DFT results

compound; case; functional; remark; transition level above valence band of Si (0/-1) [eV]
an O dangling bond (backed by one Si) near the interface of SiO2 on Si(110); 5.8 Å into the amorphous SiO2 from interface 1; HSE06; "one site in one model; one charge is only metastable; this method missed its lab check"; -0.41